Computed values

r2SCAN+rVV10 run on zero-bias junction of w-GaN(0001) with N-terminated TiN(111) on both sides, 8 cation layers thick, TiN (NaCl structure) strained to the film's in-plane lattice, single-domain state, abrupt interfaces, layer 1 on the negative bound-charge side (remark: not checked against measurements; the electrode is strained by up to 6.6%; an electrode reconstructed) finished: average Bader charge of the cations in cation plane 7 = 1.62 e, average Bader charge of the cations in cation plane 8 = 1.63 e
RPBE//r2SCAN+rVV10 run on Si(111), with one H on each top Si atom, etch step (*Si)GeBr3 + H(g) → *Si• + GeHBr3(g) (H• breaking the last Ge-Si back bond, from the Ge side), 1.15 nm² cell (remark: r2SCAN+rVV10 missed its lab check on barriers; semilocal DFT tends to lower or remove radicals' barriers; the saddle covers only a later part of the step) finished: transition-state energy relative to the separated reactants = 0.05 eV
HISS run on N on O's site in amorphous In-Ga oxide (In:Ga = 1:1) (remark: a learned potential made the glass; not checked against measurements, and a related check on crystals missed; a single hole may be bound too weakly) finished: standard deviation over sites of the effective correlation energy U = 0.70 eV
RPBE//rev-vdW-DF2 run on AlF/Al₃Ta(110) adlayer system with Al termination, A = 1.4 nm² (remark: not checked against measurements; at best metastable in rev-vdW-DF2) finished: E_ads per adsorbate at 8.6 nm⁻² (average, negative = bound) = -1.46 eV, E_ads per adsorbate at 12.9 nm⁻² (average, negative = bound) = -1.33 eV